Computed values

DFT-LDA gives IrHf2NbO8 (space group Cmm2) (ε_[100] = +2.4%, uniaxial) a lattice constant a of 6.840 Å, a lattice constant b of 6.737 Å, a lattice constant c of 6.134 Å, a density of 9.048 g/cm³, a mean distance to the nearest neighbour of 1.996 Å and a shortest distance from Hf to its first shell of neighbours of 2.019 Å.
DFT (PBEsol) predicts that CoFe (space group Cmmm) (ε_[100] = +1.5%, uniaxial) has a lattice constant a of 2.831 Å, a lattice constant b of 3.976 Å, a lattice constant c of 3.933 Å, a density of 8.610 g/cm³, a mean distance to the nearest neighbour of 2.423 Å and a shortest distance from Fe to its first shell of neighbours of 2.423 Å. In experiments on unstrained CoFe (phase not stated), the density is 8031 kg/m³.